At the r2SCAN level, a Ga atom (bonded to 4 O; 2.91 Å from the defect) at interstitial H (charge +1; as a hydroxyl; nearest metals Ga at 2.4 Å, Ga at 2.6 Å, In at 2.7 Å, In at 2.8 Å and Ga at 2.9 Å) in amorphous InGaZnO4 (cooled at 270 K/ps) (remark: such values missed their lab check; a learned potential made the glass) shows a ⁷¹Ga NMR quadrupolar coupling parameter C_Q of 29.6 MHz and an electric field gradient asymmetry parameter of 0.28.